DFT results

formula  symmetry  system  method  remark  EA [eV]
GeSb2Te4  R3m  2D sheet, 1-layer-thick film  rVV10  doubtful  4.44
ZrSn3S8  P2/m  sheet, 1 layer  PBE+D3(BJ)  -  5.83